DFT results

| crystal | case | functional | remark | core-level I 3d5/2 binding-energy shift (relative to I bonded to Hf in gaseous HfI4) [eV] |
|---|---|---|---|---|
| hydroxylated α-Al2O3(0001) surface with 15.3 bridging OH groups per nm² | I atom (in HfI3; bonded to Hf; accepting 2 H bonds from O; one of 3 alike) of the adsorbed product of the step O-H* + HfI4 → O-HfI3* + HI, adsorbate coverage of 0.73 per nm² | HSE06 ΔSCF on r2SCAN+rVV10 geometries | not checked against measurements; the product may have lower forms | -3.09 |